DFT results

At the r²SCAN level, orthorhombic TiTaN [#31] shows a formation enthalpy of -1.27 eV/atom.
According to r²SCAN+rVV10, Hg2AuAlSe4 [I-42m] has a formation enthalpy of -0.38 eV/atom.
At the r²SCAN+rVV10 level, monoclinic TlAgCdTe3 [#8] shows a formation enthalpy of -0.24 eV/atom.
According to r²SCAN, orthorhombic TiV2C3 [#71] has a formation enthalpy of -0.68 eV/atom.